First-principles data

Calculations on Ta2MoHg [Fm-3m] with DFT (PBE) yield a lowest optical phonon at the zone centre (negative if imaginary) of 111.2 cm⁻¹.

With WC, we obtain for WCrN2 [P3m1] (on the lattice of WMoN2) (remark: doubtful) a mean Fermi velocity of 3.024 10⁵ m/s.

Calculations on Ca2AsH [P4/mmm] with DFT (PBE) yield an elastic constant C44 of 18.71 GPa, a Poisson's ratio (Hill average) of 0.210, a longitudinal speed of sound in a polycrystal of 5.388 km/s, a transverse speed of sound in a polycrystal of 3.263 km/s and an elastic Debye temperature of 381.2 K.

Calculations on WMo3Ru12 [Pmm2] (-3% uniaxial strain along [001]) with PET-OMat-S (machine-learned potential) yield a volume of 14.1 Å³/atom.